At the r2SCAN level, Mn3Fe2Pt3 in R-3m (remark: the magnetic order is undecided) shows a total magnetic moment per atom of 0.00 μ_B/atom.

At the r2SCAN+rVV10 level, PtMn5As2 in #129 shows a total magnetic moment per atom of 0.43 μ_B/atom.

At the r2SCAN level, barium monotelluride (BaTe) in #63 shows a total magnetic moment per atom of 0.00 μ_B/atom.

At the r2SCAN level, TaSi in Cmme shows a total magnetic moment per atom of 0.00 μ_B/atom.

According to r2SCAN, LaSc3InN5 in C2/m has a total magnetic moment per atom of 0.00 μ_B/atom.

At the r2SCAN level, WZrHf2N6 in #25 shows a total magnetic moment per atom of 0.00 μ_B/atom.

At the r2SCAN level, Co3NiSn2 in P3 (remark: the magnetic order is undecided) shows a total magnetic moment per atom of 0.91 μ_B/atom.

At the r2SCAN level, VTiN2 in #166 shows a total magnetic moment per atom of 0.00 μ_B/atom.

According to r2SCAN, BeV12Nb4SiB8 in #124 has a total magnetic moment per atom of 0.00 μ_B/atom.

At the r2SCAN level, ThLi3KO4 in #62 shows a total magnetic moment per atom of 0.00 μ_B/atom.

At the r2SCAN level, Cr4Mg2ScLiSi4 in #129 shows a total magnetic moment per atom of 0.00 μ_B/atom.

At the r2SCAN+U+rVV10 level, TaTiF7 in #107 shows a total magnetic moment per atom of 0.00 μ_B/atom.

At the r2SCAN level, Pt2NiCo in #123 shows a total magnetic moment per atom of 0.93 μ_B/atom.

According to r2SCAN+U, NiPtGeO5 in P-3 (remark: the magnetic order is undecided) has a total magnetic moment per atom of 0.08 μ_B/atom.

According to r2SCAN, PtF2 in P21/c has a total magnetic moment per atom of 0.00 μ_B/atom.

At the r2SCAN+U level, MnZn2O3 in #8 shows a total magnetic moment per atom of 0.00 μ_B/atom.

At the r2SCAN level, TaNbIr6 in Fm-3m shows a total magnetic moment per atom of 0.00 μ_B/atom.

At the optB86b-vdW level, AlInSe2 in #140 shows a total magnetic moment per atom of 0.00 μ_B/atom.

According to r2SCAN, MoTa2N5 in #13 has a total magnetic moment per atom of 0.00 μ_B/atom.

According to r2SCAN+rVV10, Au2O3Se3S in #2 has a total magnetic moment per atom of 0.00 μ_B/atom.

At the r2SCAN level, V4Si in #31 shows a total magnetic moment per atom of 0.00 μ_B/atom.

According to r2SCAN, Tl2Pd6H in #123 has a total magnetic moment per atom of 0.00 μ_B/atom.

At the r2SCAN+U level, CoMgCuO3 in #156 shows a total magnetic moment per atom of 0.00 μ_B/atom.

At the r2SCAN level, Mn3Ru4Ir9 in R-3m shows a total magnetic moment per atom of 0.00 μ_B/atom.

According to r2SCAN, Co2Ni4B in C2/m (remark: the magnetic order is undecided) has a total magnetic moment per atom of 0.65 μ_B/atom.

According to r2SCAN+rVV10, ZrSeF2 in Pnma has a total magnetic moment per atom of 0.00 μ_B/atom.

At the r2SCAN level, Ag2BaSe2 in #141 shows a total magnetic moment per atom of 0.00 μ_B/atom.

According to r2SCAN, FeMnGe in #62 has a total magnetic moment per atom of 1.80 μ_B/atom.

At the r2SCAN level, Co3FeBa2As4 in #8 shows a total magnetic moment per atom of 0.00 μ_B/atom.

According to r2SCAN+U, Ti3O5 in Cc has a total magnetic moment per atom of 0.00 μ_B/atom.

At the r2SCAN level, Co2Ti5B12 in #71 shows a total magnetic moment per atom of 0.00 μ_B/atom.

According to r2SCAN+rVV10, ZnGa(CN2)N in P2221 has a total magnetic moment per atom of 0.00 μ_B/atom.